DFT results

With r2SCAN on HSE06 geometries, we obtain for a substitutional aluminum impurity at the hafnium site (Al_Hf) in monoclinic hafnium oxide (P21/c, #14) (charge 0, spin 1/2, about C1 symmetry, nucleus: O with 1 Al at 2.10 Å and 2 Hf at 2.29 Å, with the most spin) (remark: a lower, rearranged state exists) an eQV_zz/h at the ¹⁷O nucleus of -12.6 MHz and a spin-up minus spin-down electron count in the atom's Voronoi cell of 0.781 electrons.
With r2SCAN on HSE06 geometries, we obtain for a vacancy–nitrogen defect pair (V_O–N_O) in alpha-alumina (R-3c, #167) (charge 0, spin 1/2, about C1 symmetry, nucleus: O with 4 Al at 1.86 to 1.99 Å, 1.94 Å from the atom with the most spin, mean of 2 alike) an eQV_zz/h at the ¹⁷O nucleus of 1.82 MHz and a spin-up minus spin-down electron count in the atom's Voronoi cell of 0.035 electrons.
Calculations on copper at an interstitial site (Cu_i) in α-quartz silica (P3221, #154) (charge +2, spin 1/2, about C1 symmetry, nucleus: O with 2 Si at 1.63 to 1.67 Å, 2.4 Å from the atom with the most spin) with HSE06 (remark: the sign means little, as η is near 1) yield an eQV_zz/h at the ¹⁷O nucleus of -4.79 MHz and an asymmetry parameter of the electric-field-gradient (EFG) tensor of 0.92.
With r2SCAN on HSE06 geometries, we obtain for a substitutional iridium impurity at the gallium site (Ir_Ga) in IGZO (P2/m, #10) (Ga and Zn ordered in rows, charge +1, spin 1/2, about Cs symmetry, nucleus: O with 1 Ga at 1.89 Å, 1 Ir at 1.94 Å and 1 Zn at 2.06 Å, 1.94 Å from the atom with the most spin, mean of 2 alike) an eQV_zz/h at the ¹⁷O nucleus of 7.80 MHz and a spin-up minus spin-down electron count in the atom's Voronoi cell of 0.087 electrons.